First-principles data

InAg4F8 [R-3m] | DFT-HSE06 | max. abs. magnetic moment per Ag atom (within atomic spheres) 0.23 μ_B | max. abs. magnetic moment per F atom (within atomic spheres) 0.12 μ_B
SnSiSe4 [P-42c] | HSE06 + SOC | intrinsic Seebeck coefficient along the a axis at 600 K -890 μV K⁻¹ | intrinsic Scc(600 K) -821 μV K⁻¹
ordered CuIn0.5Al0.5Se1.5S0.5 [P1] | DFT-r2SCAN | 1D u_rms(Cu) at 298 K 0.133 Å | 1D u_rms(In) at 298 K 0.106 Å | 1D u_rms(Al) at 298 K 0.098 Å | 1D u_rms(Se) at 298 K 0.099 Å | 1D u_rms(S) at 298 K 0.099 Å
ordered HgTe0.8Se0.2 [R3m], p-type conduction | r2SCAN + SOC (remark: The undoped crystal's own electrons and holes change the coefficient by 10 μV/K or more up to 10¹⁹ per cm³ at 300 K, up to 10²⁰ at 600 K and up to 10²⁰ at 900 K, and the second set's often at heavier doping and lower temperature too. Those values, of which some even have their sign reversed, hang on the overlap, and on giving electrons and holes the same relaxation time. r2SCAN can close a real gap. HSE06 gives these bands no gap) | maximum PF/τ at 300 K 3.3 ×10¹⁰ W/(m K² s) | maximum PF/τ at 600 K 9.6 ×10¹⁰ W/(m K² s) | maximum PF/τ at 900 K 19 ×10¹⁰ W/(m K² s)
Sr4Ta2O9 [P63/m], W on Ta's site, in the growth that favours it most | r2SCAN with HSE06 band edges | ΔEf(q = +1) with the Fermi energy at the VBM -3.23 eV | ΔEf(q = 0) with the Fermi energy at the VBM 1.02 eV | ΔEf(q = -1) with the Fermi energy at the VBM 5.82 eV | ΔEf(q = -2) with the Fermi energy at the VBM 11.06 eV
C28H30MnN6O8S2 [P-1] | r2SCAN + SOC | MAE per unit volume 0.0049 MJ/m³ | anisotropy energy E_ani 0.023 meV per magnetic atom
Zn6MnZr2 [P-3m1] | r2SCAN + SOC | Zr orbital magnetic moment (spin quantization axis along [−0.05 −0.11 1]) -0.004 μ_B | Mn orbital magnetic moment (spin quantization axis along [−0.05 −0.11 1]) 0.003 μ_B | orbital moment of Mn for a-axis magnetisation 0.002 μ_B
GaInZn2O5 [P63/mmc], p-type conduction | r2SCAN + SOC | S at carrier concentration 1e+18 cm⁻³ and T = 600 K 791 μV K⁻¹ | S at carrier concentration 1e+19 cm⁻³ and T = 600 K 592 μV K⁻¹ | S at carrier concentration 1e+20 cm⁻³ and T = 600 K 395 μV K⁻¹ | S at carrier concentration 1e+21 cm⁻³ and T = 600 K 203 μV K⁻¹
La2MgIr4Sn3 [P-4m2] | DFT-r2SCAN | elastic stiffness C44 20.0 GPa
niobium-oxygen glass (28.6 at.% Nb and 71.4 at.% O), vacancy on the O site (VO), mean value for the sites sampled | DFT-HSE06 (remark: this method missed its lab check; a learned potential made the glass; only 1 of 6 sites gave a value) | ε_vert(-1→0) − E_VBM 2.91 eV | E_CBM − ε_vert(-1→0) 1.39 eV
AuNiAs4 [P21/c], 197Au Mössbauer spectroscopy | DFT-r2SCAN | quadrupole splitting ΔEQ of Au 0.32 mm/s | main component Vzz of the EFG tensor at Au 2.94 ×10²¹ V/m² | Au quadrupolar asymmetry parameter ηQ 0.30
HfO2 [Pca21], interstitial K, in the growth that favours it most | r2SCAN with HSE06 band edges (remark: further charges may be stable) | formation energy for EF in the middle of the band gap 6.08 eV
Cd3SiO5 [P4/nmm], O vacancy, site 2c at 0.25 0.25 0.89, in the growth that favours it most | r2SCAN with HSE06 band edges (remark: further charges may be stable) | formation energy for EF in the middle of the band gap -1.20 eV
IrCuF6 [P-1] | r2SCAN+U | main component Vzz of the EFG tensor at Ir -33.9 ×10²¹ V/m² | Ir quadrupolar asymmetry parameter ηQ 0.23
germanium(111) with a platinum dibismuthide overlayer | r2SCAN with HSE06 band edges (remark: this method failed its lab check) | hole barrier height 0.00 eV
NpHo2Rb2Se6 [C2/m] | r2SCAN+rVV10 | Np-site m_spin magnitude (incl. SOC, excl. 4f moments) 2.88 μ_B
C6H2KN3O7 [P21/m] | r2SCAN + SOC | largest principal value of the undoped σ/τ tensor at 900 K 9.2e-05 ×10¹⁸ per Ω m s | undoped σ/τ along the least conducting axis at 900 K 1.3e-05 ×10¹⁸ per Ω m s
La3CoGa2 [C2/c] | DFT-r2SCAN | calculated bandgap energy 0.00 eV
Ga2Ir2Na [P4/mbm] | DFT-r2SCAN | main component Vzz of the EFG tensor at Ir -37.0 ×10²¹ V/m² | Ir quadrupolar asymmetry parameter ηQ 0.46
Mn3Sm2Sb4S12 [P-1] | DFT-r2SCAN | Néel temperature excluding 4f moments 59 K | lowest magnon velocity 0.99 km/s
Ga2Ca3Ge3O12 garnet, evaluated at temperature T = 300 K | DFT-r2SCAN | 50% thermal conductivity accumulation frequency 55 cm⁻¹ | 90% thermal conductivity accumulation frequency 151 cm⁻¹
Zn3AuBa [I4mm] | DFT-r2SCAN | magnitude of CQ(Au) 137 MHz | highest Au NQR frequency 68.7 MHz
Ba8PtS3I4 [R-3m] | r2SCAN+rVV10 | net magnetic moment μ 0.00 μ_B/atom
RhMnCrSi [F-43m] | DFT-r2SCAN | slope of ln(magnetic moment) vs. ln(volume) 1.57